formula  space group  system  method  result
zincblende GaAs  F$\bar{4}$3m  Ti in an interstitial position (Ti$_{\mathrm{i}}$)  r2SCAN meta-GGA  distance from the Ti atom to its nearest neighbour, Ga (charge +2) 2.62 Å; distance from the Ti atom to its nearest neighbour, Ga (charge +1) 2.59 Å
CuAu-I Ga$_{0.5}$Al$_{0.5}$As  -  Ti in an interstitial position (Ti$_{\mathrm{i}}$), alloy with an ordered atomic arrangement  DD-RSH-CAM  distance from the Ti atom to its nearest neighbour, Ga (charge +2) 2.69 Å; distance from the Ti atom to its nearest neighbour, Ga (charge +1) 2.62 Å; distance from the Ti atom to its nearest neighbour, Ga (charge 0) 2.57 Å